DFT results

MACE-MPA-0 (machine-learned potential) run on ordered Zr₀.₅Ti₂.₅CN (C2) finished: lowest zone-center optical phonon frequency (negative if imaginary) = 161.0 1/cm
PET-OMAD-S (machine-learned potential) run on cubic zirconium(IV) oxide finished: lowest zone-center optical phonon frequency (negative if imaginary) = 241.6 1/cm
MACE-MPA-0 (machine-learned potential) run on Bi₂MnAlO₆ (I4/m) finished: lowest zone-center optical phonon frequency (negative if imaginary) = -180.3 1/cm
PBEsol run on Cr₂Ga (I4/mmm) finished: lowest zone-center optical phonon frequency (negative if imaginary) = 209.7 1/cm
MACE-MPA-0 (machine-learned potential) run on BaSr₂Zn₃O₆ (C2) finished: lowest zone-center optical phonon frequency (negative if imaginary) = 60.63 1/cm
r²SCAN run on CaCd2P2 (P-3m1) finished: lowest zone-center optical phonon frequency (negative if imaginary) = 77.22 1/cm
AM05 run on CsCl-type MgTl, +1.5% (001) biaxial strain finished: lowest zone-center optical phonon frequency (negative if imaginary) = 145.4 1/cm
PBE run on cubic aluminum monophosphide, +3.6% strain along the [110] axis, no transverse cell relaxation finished: lowest zone-center optical phonon frequency (negative if imaginary) = 402.3 1/cm